Simulation summary

formula & symmetry & case & method & remark & result \\
\hline
Zn$_4$SSe$_2$Te & #82 & - & PBEsol & - & lattice constant a 5.677 Å; c-axis length 11.32 Å; ρ 5.271 g cm⁻³; mean NN distance 2.404 Å; average distance from Zn to its 4 nearest neighbors 2.459 Å \\
Sc4GaN5 & Immm & - & PBEsol & without LO-TO splitting & highest optical phonon frequency at Γ 659 cm-1 \\
diamond (carbon) & - & -1.2% uniaxial strain along [111] & r2SCAN+D4 & - & strain energy 3.212 meV per atom; σ (uniaxial, tension positive) -15.46 GPa \\
HfSiGe$_2$O$_8$ & #12 & - & PET-OMAD-S (machine-learned potential) & - & min. optical phonon freq. at Γ (imag. as negative) 47.91 cm-1 \\
AlCuCoTi & #47 & - & LDA & doubtful: it includes the strain energy of another functional's geometry & formation energy -0.4 eV atom⁻¹ \\
Mg₄AuCu intermetallic & I422 & - & r2SCAN & - & lattice constant a 6.500 Å; c-axis length 5.355 Å; ρ 5.250 g cm⁻³; mean NN distance 2.735 Å \\
NiFe$_5$ & #123 & +1.5% uniaxial strain along [001] & r2SCAN & not the ground state & min. optical phonon freq. at Γ (imag. as negative) 78.43 cm-1 \\
Al$_3$Ag$_4$ & #71 & - & EAM (force field) & doubtful: it relaxed to a cell whose proportions differ from the given one's by over 8% & V/N 17 Å³ per atom \\